DFT results

2H-MoS2 in P63/mmc, N on S's site next to W on Mo's site, 2H polytype, at the measured lattice, charge -1, atom: N with 1 W at 2.01 Å and 2 Mo at 2.03 Å, part of the defect by r²SCAN ΔSCF (remark: such values missed their lab check) → ΔE$_{B}$(N 1s) relative to N_S (q = -1) 0.01 eV, initial-state N 1s binding-energy shift with respect to the N_S defect with charge -1 -0.05 eV, core-hole screening contribution to the N 1s binding-energy shift with respect to substitutional N_S with charge -1 0.06 eV
wurtzite AlN in P6$_{3}$mc, No. 186, pair made of Y replacing Al and Si replacing Al, charge -1, atom: N with 1 Si at 1.80 Å, 2 Al at 1.84 to 1.85 Å and 1 Y at 2.25 Å, 1.8 Å from the defect by PBEsol ΔSCF on r²SCAN geometries (remark: such values missed their lab check) → N 1s XPS chemical shift relative to the defect-free host -1.03 eV
bare β-Si3N4(0001), N atom (bonded to 2 C and W, and to Si of the surface; one of 2 alike) of intact adsorbed W(NtBu)2(NMe2)2, coverage 0.67 per nm² by PBEsol ΔSCF on r²SCAN+rVV10 geometries (remark: not checked against measurements; the surface is metastable, as it has a lower form; partly dissociated, with a bond stretched by over 18%) → N 1s core-level shift relative to N bonded to 2 C and W in gas-phase W(NtBu)2(NMe2)2 1.45 eV
clean Ir(111), N atom (bonded to 2 C and Hf, and to Ir of the surface; one of 2 alike) of intact adsorbed Hf(NEtMe)4, coverage 0.63 per nm² by RPBE ΔSCF on r²SCAN+rVV10 geometries (remark: not checked against measurements) → core-level N 1s binding-energy shift (relative to N bonded to 2 C and Hf in gaseous Hf(NEtMe)4, after adding the adsorbate-free surface's work function) 0.62 eV
hydroxyl-covered monoclinic HfO$_{2}$(001) with a bridging OH density of 7.6 × 10¹⁴ cm⁻², N atom (in C8H25N4Sn; bonded to H, 2 C and Sn; donating an H bond to O) of reacted Sn(NMe2)4 (turned into C8H25N4Sn (with H from the slab, on Hf and O)), coverage 0.95 per nm² by r²SCAN ΔSCF on r²SCAN+rVV10 geometries (remark: not checked against measurements; other products may be lower) → N 1s CLS w.r.t. N coordinated to 2 C and 1 Sn in a free Sn(NMe2)4 molecule 1.53 eV, initial-state contribution to the N 1s core-level shift relative to N bonded to 2 C and Sn in gas-phase Sn(NMe2)4 2.33 eV, relaxation contribution to the N 1s BE shift relative to N bonded to 2 C and Sn in the free Sn(NMe2)4 molecule -0.80 eV
hydroxylated alpha-phase Al$_{2}$O$_{3}$ (0001) with 15.3 × 10¹⁴ bridging OH groups per cm², N atom (in a molecule with no bond to the surface; bonded to H, C and Si; accepting an H bond from O) of intact adsorbed SiH2(NHtBu)2, coverage 0.73 per nm² by PBEsol ΔSCF on r²SCAN+rVV10 geometries (remark: not checked against measurements) → core-level N 1s binding-energy shift (relative to N bonded to H, C and Si in gaseous SiH2(NHtBu)2) -0.71 eV
4H-SiC, pair made of N replacing C and Ge replacing Si, 4H polytype, charge +1, on the Si site with 4 C at 1.89 to 1.90 Å and the C site with 4 Si at 1.88 to 1.90 Å, atom: N with 3 Si at 1.88 to 1.89 Å and 1 Ge at 2.03 Å, part of the defect by HSE06 ΔSCF on r²SCAN geometries (remark: such values missed their lab check) → ΔE$_{B}$(N 1s) relative to N_C (q = +1) -0.13 eV
Al$_{0.25}$Ga$_{0.75}$N grown pseudomorphically on GaN(0001), N atom (bonded to 1 Al at 1.92 Å and 3 Ga at 1.94 to 1.97 Å; 3.2 Å from the defect's centre; 1.0 Å into the Al0.25Ga0.75N from the interface at the Ga face (0001) of GaN) at an N vacancy (charge +1; 1.6 Å into the GaN from the interface at the Ga face (0001) of GaN) in a stack by r²SCAN ΔSCF on HSE06 geometries (remark: atoms' shifts narrowly missed their lab check; one small model of the interface; the alloy is an ordered stand-in; includes this model's interface dipole) → shift in the nitrogen 1s core-electron binding energy from its mean inside the pristine GaN 0.38 eV
Si4O5N2 on Si(001), N atom (bonded to 3 Si at 1.74 to 1.75 Å; 2.8 Å from the defect's centre; 1.4 Å into the amorphous Si4O5N2 from the interface) at a Si dangling bond (backed by three Si, a centre of the Pb family) with N in place of the Si (charge 0; 0.8 Å into the Si from the interface) in a stack by PBEsol ΔSCF on HSE06 geometries (remark: atoms' shifts narrowly missed their lab check; one small model of the interface) → XPS binding-energy shift of N 1s from the same atom's defect-free value 0.22 eV, N 1s core-level shift in the initial-state approximation, with respect to the same atom in the absence of the defect 0.19 eV, final-state relaxation contribution to the N 1s BE shift vs. the same atom with no defect 0.03 eV
clean Rh(111), N atom (bonded to 2 C and Ta, and to Rh of the surface; one of 3 alike) of intact adsorbed Ta(NMe2)5, coverage 1.01 per nm² by PBEsol ΔSCF on r²SCAN+rVV10 geometries (remark: not checked against measurements; at best metastable, as a reacted form is lower) → core-level N 1s binding-energy shift (relative to N bonded to 2 C and Ta in gaseous Ta(NMe2)5, a mean over 5 such atoms, after adding the adsorbate-free surface's work function) 0.77 eV
Si3N4 on the polar faces of GaN, N atom (bonded to 3 Si at 1.69 to 2.08 Å; 2.3 Å from the defect's centre; 3.1 Å into the amorphous Si3N4 from the interface at the N face (000-1) of GaN) at interstitial H (charge -1; 1.0 Å into the amorphous Si3N4 from the interface at the N face (000-1) of GaN) in a stack by PBEsol ΔSCF on HSE06 geometries (remark: atoms' shifts narrowly missed their lab check; one small model of the interface; includes this model's interface dipole) → shift in the nitrogen 1s core-electron binding energy from its mean inside the pristine GaN -1.00 eV, N 1s ΔBE (initial-state part, ref. mean BE inside GaN without the defect) -1.65 eV, ΔE$_{B}$(N 1s), final-state component, referred to the average line inside the GaN in the defect-free structure 0.65 eV
Si3N4 on Si(001), N atom (bonded to 2 Si at 1.66 to 1.67 Å with an angle of 128°; 2.5 Å from the defect's centre; 0.3 Å into the amorphous Si3N4 from the interface) at interstitial H (charge -1; 0.8 Å into the Si from the interface) in a stack by HSE06 ΔSCF (remark: atoms' shifts narrowly missed their lab check; one small model of the interface) → XPS binding-energy shift of N 1s from the same atom's defect-free value -2.21 eV
α-cristobalite SiO$_{2}$(101) surface with 4.9 F atoms per nm², N atom (bonded to 2 C and Sn, and to Si of the surface) of intact adsorbed Sn(NMe2)4, coverage 0.61 per nm² by HSE06 ΔSCF on r²SCAN+rVV10 geometries (remark: not checked against measurements) → N 1s CLS w.r.t. N coordinated to 2 C and 1 Sn in a free Sn(NMe2)4 molecule 2.07 eV
bare GaAs(110), N atom (bonded to 2 C and Zr; one of 2 alike) of intact adsorbed ZrCp(NMe2)3, coverage 0.74 per nm² by r²SCAN ΔSCF on r²SCAN+rVV10 geometries (remark: not checked against measurements) → N 1s core-level binding-energy shift relative to N bonded to 2 C and Zr in gaseous ZrCp(NMe2)3, averaged over 3 such atoms 0.06 eV, initial-state part of the N 1s shift (relative to N bonded to 2 C and Zr in gaseous ZrCp(NMe2)3, a mean over 3 such atoms) 1.28 eV, final-state (screening) part of the N 1s shift (relative to N bonded to 2 C and Zr in gaseous ZrCp(NMe2)3, a mean over 3 such atoms) -1.22 eV
a-InGaZnO$_{4}$ functionalized with OH at 6.9 groups/nm², N atom (bonded to 2 C and Hf; one of 2 alike) of intact adsorbed HfCp(NMe2)3, coverage 0.86 per nm² by r²SCAN ΔSCF on r²SCAN+rVV10 geometries (remark: not checked against measurements; one small patch, and a learned potential made the glass; the surface is metastable, as it has a lower form) → core-level N 1s binding-energy shift relative to N bonded to 2 C and Hf in gaseous HfCp(NMe2)3, a mean over 3 such atoms -0.31 eV, initial-state part of the N 1s shift relative to N bonded to 2 C and Hf in gaseous HfCp(NMe2)3, a mean over 3 such atoms 0.55 eV, final-state contribution to the N 1s core-level shift vs. N bonded to 2 C and Hf in gas-phase HfCp(NMe2)3, averaged over 3 such atoms -0.86 eV
ordered Hf$_{0.5}$Zr$_{0.5}$O$_{2}$ in Pc, No. 7, pair made of Ta replacing Hf and N replacing O, polar orthorhombic phase, Hf and Zr in alternate (001) planes, charge -2, on the O site with 2 Hf at 2.13 to 2.25 Å and 2 Zr at 2.13 to 2.26 Å, atom: N with 1 Ta at 1.98 Å, 2 Zr at 2.15 to 2.21 Å and 1 Hf at 2.21 Å, part of the defect by PBEsol ΔSCF on r²SCAN geometries (remark: such values missed their lab check) → ΔE$_{B}$(N 1s) relative to N_O (q = -1) 0.32 eV
monoclinic ZrO2 in P21/c, Ga on Zr's site next to N on O's site, charge +2, on the O site with 3 Zr at 2.05 to 2.16 Å, atom: N with 2 O at 1.42 to 1.46 Å, 1 Ga at 1.91 Å and 1 Zr at 2.43 Å, part of the defect by r²SCAN ΔSCF (remark: such values missed their lab check) → ΔE$_{B}$(N 1s) relative to N_O (q = -1) 6.11 eV, initial-state N 1s binding-energy shift with respect to the N_O defect with charge -1 5.47 eV, core-hole screening contribution to the N 1s binding-energy shift with respect to substitutional N_O with charge -1 0.64 eV
gaseous nitrosyl fluoride (FNO), N atom (bonded to O and F), isolated molecule by all-electron r²SCAN ΔSCF on r²SCAN+rVV10 geometries → ΔBE(N 1s) vs. gas-phase NH$_{3}$ (reference N bonded to 3 H) 7.52 eV
Si$_{3}$N$_{4}$/Al$_{0.25}$Ga$_{0.75}$N system (polar Al$_{0.25}$Ga$_{0.75}$N orientations), N atom (bonded to 1 H at 1.01 Å, 1 Al at 1.90 Å and 2 Ga at 1.95 Å; bonded to the added H; 1.5 Å into the Al0.25Ga0.75N from the interface at the metal face (0001) of Al0.25Ga0.75N) at interstitial H (charge +1; 1.4 Å into the Al0.25Ga0.75N from the interface at the metal face (0001) of Al0.25Ga0.75N) in a stack by HSE06 ΔSCF (remark: atoms' shifts narrowly missed their lab check; one small model of the interface) → XPS binding-energy shift of N 1s from the same atom's defect-free value 1.38 eV
SiO$_{2}$/Al$_{0.25}$Ga$_{0.75}$N system (polar Al$_{0.25}$Ga$_{0.75}$N orientations), N atom (bonded to 1 Si at 1.80 Å and 3 Ga at 2.00 to 2.02 Å; 3.3 Å from the defect's centre; 0.5 Å into the Al0.25Ga0.75N from the interface at the N face (000-1) of Al0.25Ga0.75N) at an N dangling bond (backed by two Al and one Ga) with O in place of the N (charge 0; 1.0 Å into the Al0.25Ga0.75N from the interface at the N face (000-1) of Al0.25Ga0.75N) in a stack by r²SCAN ΔSCF on HSE06 geometries (remark: atoms' shifts narrowly missed their lab check; one small model of the interface) → shift in the nitrogen 1s core-electron binding energy from its mean inside the pristine Al$_{0.25}$Ga$_{0.75}$N 1.02 eV
wurtzite GaN, pair made of F replacing N and Ca replacing Ga, charge +1, atom: N with 3 Ga at 1.89 to 1.90 Å and 1 Ca at 2.21 Å, 2.2 Å from the defect by HSE06 ΔSCF on r²SCAN geometries (remark: such values missed their lab check) → N 1s XPS chemical shift relative to the defect-free host -0.60 eV
bare W(110), N atom (bonded to 2 C and Zr) of intact adsorbed ZrCp(NMe2)3, coverage 0.88 per nm² by PBEsol ΔSCF on r²SCAN+rVV10 geometries (remark: not checked against measurements; partly dissociated, with a bond stretched by over 18%; the hole is probably overscreened in this small cell; a charge-transfer final state, so the main line may lie higher) → core-level N 1s binding-energy shift (relative to N bonded to 2 C and Zr in gaseous ZrCp(NMe2)3, a mean over 3 such atoms, after adding the adsorbate-free surface's work function) 0.10 eV
Cl:Si$_{0.5}$Ge$_{0.5}$(100)-(2×1) with both atoms of every dimer singly Cl-terminated, N atom (in N2, which has no bond to the surface; bonded to N; one of 2 alike) of reacted N2O (split into N2 (with no bond to the surface) and O (on Si)), coverage 0.82 per nm² by HSE06 ΔSCF on r²SCAN+rVV10 geometries (remark: not checked against measurements; one random arrangement of the alloy; other products may be lower; less sure, as electrons probably drifted into a level that the hole pulls down; a charge-transfer final state, so the main line may lie higher) → N 1s core-level shift with respect to N bound to another N in gaseous N$_{2}$O -1.45 eV
SiO$_{2}$/Si$_{3}$N$_{4}$, N atom (bonded to 1 N at 1.49 Å, 2 Si at 1.81 to 1.88 Å and 1 Al at 1.97 Å; bonded to the added Al; 2.7 Å into the amorphous Si3N4 from the interface) at a Si dangling bond (backed by three N) with Al in place of the Si (charge +2; 1.4 Å into the amorphous Si3N4 from the interface) in a stack by PBEsol ΔSCF on HSE06 geometries (remark: atoms' shifts narrowly missed their lab check; one small model of the interface; atoms move off their sites) → nitrogen 1s binding energy minus its average over the interior of the amorphous Si$_{3}$N$_{4}$ lacking the defect 3.52 eV, initial-state contribution to the N 1s core-level shift relative to the mean line position inside defect-free amorphous Si$_{3}$N$_{4}$ 3.62 eV, screening contribution to the N 1s binding-energy shift with respect to the average inside the a-Si$_{3}$N$_{4}$ without the defect -0.10 eV